Calculated properties

Crystal	Symmetry	Theory	Heat of formation [eV atom⁻¹]
monoclinic MgMo2O7	P21/c, #14	r²SCAN	-2.32